Calculated properties

When rhombohedral F6 Mg1 W1 (R-3) is calculated with GW (G₀W₀@r2SCAN), the quasiparticle weight at the valence band maximum is 0.73 and the renormalisation factor Z at the conduction-band minimum is 0.71.